DFT results

## hydrogen-passivated silicon (110) surface outside the reaction site, reaction SiH2Cl2(g) → SiHCl2* + H* (dissociative adsorption) at two bonded surface atoms (bare Si and bare Si), 1.25 nm² supercell
r2SCAN+rVV10 results
remark: not checked against measurements
adsorption energy before reaction (negative if bound): -0.40 eV
reaction energy (from the separated reactants to the product): -2.45 eV

## α-cristobalite SiO₂(101) at a single-silanol coverage of 4.9 groups/nm², etch step (*O)3SiF + HCOOH(g) → (*O)2SiF(OCHO) + *OH (HCOOH breaking the Si-O back bond), cell area 1.63 nm²
rev-vdW-DF2//r2SCAN+rVV10 results
remark: not checked against measurements
adsorption energy before reaction (negative if bound): -0.64 eV
reaction energy (from the separated reactants to the product): 0.70 eV
reaction energy (from the separated reactants to the product, at the best site found): -0.03 eV